Cd2K2STe2 (C2/m, No. 12) by PET-OMAD-S (machine-learned potential) → B_0 19 GPa
sodium hexafluorobismuthate (P312, No. 149) by HISS → theoretical electronic band gap 6.9 eV
tetragonal AIS, +2% uniaxial strain along [100], other dimensions held by hybrid DFT (HSE06) (remark: without LO-TO splitting) → top zone-centre optical mode 325 cm^-1
Bi2Ge3S6 (R3m, No. 160) by vdW-DF2 (remark: doubtful: it includes the strain energy of another functional's geometry) → ΔE_f -0.3 eV per atom
AgLaPt2Zn2 (Cccm, No. 66) by PET-OMAD-S (machine-learned potential) → ΔE_f -0.6 eV per atom
Al2B3N5 (I-4m2, No. 119), at 2 GPa by hybrid DFT (HSE06) → theoretical electronic band gap 3.7 eV
Cs3F4Tl (R3m, No. 160), +2% biaxial strain in the (0001) plane, other dimensions held by hybrid DFT (HSE06) (remark: without LO-TO splitting) → top zone-centre optical mode 202 cm^-1
B2CO (I-42d) by DFT (LDA) → volume per atom 6 Å3/atom